First-principles data

Calculations on trigonal KAgOsCl₆ (P312, no. 149) with HSEsol (remark: doubtful) yield a computed largest spacing between adjacent energy levels near the Fermi level of 1.641 eV. With LAK, we obtain for In substituting for Zn in ZnSiO3 (R3m) (1 in 7) (remark: doubtful: it includes the strain energy of another functional's geometry) a ΔE_sub of 1.7 eV. With r2SCAN, we obtain for a neutral Bi-on-Mg antisite (4-fold site) in Mg4PdBi (C2/c) (24-atom cell) (remark: doubtful: the result may have an error that comes from the set-up or the analysis) a mean outward NN displacement Δr around the defect of -0.012 Å. With SOGGA, we obtain for the (112̄0) face of hexagonal NaBeP (P6₃/mmc, no. 194) (d_slab = 7.3 Å) an electron affinity (EA) of 2.9 eV. With r2SCAN, we obtain for Nb2VWC3 (R3m) a lattice parameter a of 3.089 Å and a cell length c of 29.53 Å. With HISS, we obtain for Na5PO4Te (P4/nmm) (remark: doubtful) a harmonic average of the effective mass of holes over crystal directions of 1.537 m_e. With HSEsol, we obtain for In2Al6As3Sb5 (R3m) a computed largest spacing between adjacent energy levels near the Fermi level of 0.407 eV and a computed occupied-unoccupied gap of 0.407 eV. Calculations on tetragonal Si₉C (I4̄, no. 82) with r2SCAN yield a lattice parameter a of 8.215 Å and a cell length c of 5.220 Å. Calculations on the (0001) face of rhombohedral ZrTi₂Ni₉ (R3̄m, no. 166) (d_slab = 12.5 Å) with HSE06 (remark: doubtful: it includes the strain energy of another functional's geometry) yield a surface energy per unit area of 2.3 J/m². Calculations on a neutral Lu vacancy in LuPO4 (I41/a) (24-atom cell) with PBEsol yield a net spin magnetisation per cell of 3 μB and a largest local spin magnetic moment μ_spin of 0.292 μB. With LDA, we obtain for a neutral Zn antisite on the Cd site in rhombohedral MgCdZn₄S₆ (R3m, no. 160) (48-atom cell, chemical potentials of the pure elements) (remark: doubtful: it includes the strain energy of another functional's geometry) a defect formation energy of -0.4 eV. Calculations on a freestanding sheet of monoclinic Pt₃TaTeSe₇ (Pm, no. 6) (1L) with HSE06+D3(BJ) yield a density of states within about 0.2 eV of the Fermi energy of 0.260 states/eV per atom. With r2SCAN, we obtain for the (1 1 0) face of tetragonal Sc₄PdIn₃ (P4/mmm, no. 123) (d_slab = 9.3 Å) a computed E_g of 0.0 eV. Calculations on the (010) surface of LiO3 (Imm2) (12.4 Å film) with r2SCAN yield a ⟨d_NN⟩ of 1.507 Å, a height difference between the highest and lowest nuclei in the film of 11.95 Å and a shortest nearest-neighbor distance of 1.304 Å. With r2SCAN, we obtain for a neutral Rh antisite on the Ir site (site 2 of 2) in hexagonal MoIr₆Rh (P6̄m2, no. 187) (24-atom cell, chemical potentials of the pure elements) a defect formation energy of 0.0 eV. With r2SCAN, we obtain for the (1 1 0) face of cubic TiRuRhZn (F4̄3m, no. 216) (d_slab = 4.3 Å) a surface energy per unit area of 2.2 J/m². Calculations on Sr2MnReSi2 (P-4m2) with PBEsol yield a polycrystalline P-wave velocity of 3.126 km/s, a transverse wave speed c_T in a polycrystalline solid of 2.004 km/s and an elastic Debye temperature θ_D of 229.3 K. Calculations on monoclinic MnZnF₄ (P2₁/c, no. 14) with PBEsol+SOC (remark: not the ground state) yield a magnetization M of 0.8 μB/atom. With r2SCAN+rVV10, we obtain for substitutional Ag on the Bi site in hexagonal Bi₂Ge₃O₉ (P6₃/m, no. 176) (1 of 4 replaced) a ΔE_sub of 5.7 eV. With PBEsol, we obtain for tetragonal SrPd₂P₄ (I4/mmm, no. 139) a formation energy of -0.7 eV atom⁻¹. With r2SCAN+SOC, we obtain for the (0001) face of hexagonal MgGa₂ (P6₃/mmc, no. 194) (d_slab = 10.2 Å) a surface energy per unit area of 1.4 J/m². With BEEF-vdW, we obtain for substitutional Ge on the N site in rhombohedral KNCO (R3m, no. 160) (1 of 16 replaced) a net spin magnetisation per cell of 1 μB and a largest local spin magnetic moment μ_spin of 0.254 μB. Calculations on substitutional Pd on the Ge site (next to 3 Co and 6 Ti) in trigonal TiCoGe (P31m, no. 157) (1 of 9 replaced) with r2SCAN yield a spin polarisation of the electronic states near the Fermi level of 6.61 %. Calculations on the (1 0 0) face of tetragonal BaMg₂AgGa (I4mm, no. 107) (d_slab = 9.3 Å) with r2SCAN yield a surface energy per unit area of 0.8 J/m². Calculations on the (112̄0) face of rhombohedral Cs₂K₂CdP₂ (R3̄m, no. 166) (d_slab = 14.4 Å) with SevenNet-0 (machine-learned potential) yield a surface energy per unit area of 0.2 J/m². With PBEsol, we obtain for monoclinic InAu₅Sb₂ (P2₁/m, no. 11) a density of states within about 0.4 eV of the Fermi energy of 0.353 states/eV per atom. Calculations on a neutral native Sn interstitial in tetragonal SnSi₉ (I4̄, no. 82) (supercell of 30 atoms, under tin-rich conditions) with PBEsol yield a defect formation energy of 3.6 eV. With PBEsol, we obtain for the (0 0 1) face of tetragonal Co₃PtNi₂ (I4₁/amd, no. 141) (d_slab = 5.3 Å) a density of states within about 0.2 eV of the Fermi energy of 1.594 states/eV per atom, a spin polarisation of the electronic states near the Fermi level of -76.36 % and a largest local spin magnetic moment μ_spin of 1.989 μB. Calculations on a film with its surfaces parallel to the (001) planes of ScNiAl₂ (ca. 13 Å thick) with HSE06 yield a computed E_g of 0.0 eV. Calculations on orthorhombic CaInClBr₂ (Cmcm, no. 63) with LDA yield a computed E_g of 3.1 eV. Calculations on the (0 0 1) face of orthorhombic La₂Au (Pnma, no. 62) (d_slab = 14.1 Å) with r2SCAN yield a ⟨d_NN⟩ of 3.014 Å, a height difference between the highest and lowest nuclei in the film of 12.61 Å and a shortest nearest-neighbor distance of 2.964 Å. With PBEsol, we obtain for tetragonal SrMgZn (P4/nmm, no. 129) an atomic volume of 27 A^3/atom.